First-principles data

Crystal; System; Functional; Remark; Δa/a per unit doping concentration [Å³]; Computed Eg(strained) − Eg(unstrained) for the dopant-induced lattice strain alone [eV]
cubic In2O3 (space group Ia-3) in which Y replaces 1.56% of the In atoms (4.8×10²⁰ cm⁻³); periodic array of neutral dopants, site beside 6 O, at the undoped r2SCAN lattice, site symmetry 2; DFT-r2SCAN; "not checked against measurements; another form is close in energy, and other methods may prefer it"; 1.58; -0.013